Q: What does optB88-vdW give for the (100) facet of Ga5NP3As in Imm2 (film thickness 7.5 Å)?
A: The CBM depth below vacuum is 4.69 eV.